1. aluminum on nitrogen's site in a stack of monoclinic HfO2(010) sandwiched between TiN(001) electrodes with 7.5 more oxygen atoms per nm², in the interfacial atomic layer of the electrode at interface 1, 5 Ti nearest neighbours, areal density 9.4×10¹³ cm⁻²: HSE (remark: one site in one model; the defect moves or rebonds away from this site; includes another atom's leaving its site; includes a wider rearrangement of the stack; only its sign was checked against measurements) ΔSBH for electrons (positive = increase in effective work function) -0.29 eV
2. Si on Hf's site in a stack of amorphous HfO2 between Ti3AlC(001) electrodes, 3.2 Å from the electrode's outer plane at interface 1, in the amorphous HfO2, at a site bonded to 1 Al + 5 O, 7.2×10¹³ per cm²: r²SCAN (remark: one site in one model; another form of the defect shifts it differently; the oxide holds a little charge at the Fermi level; only its sign was checked against measurements) ΔSBH for electrons (positive = increase in effective work function) -0.25 eV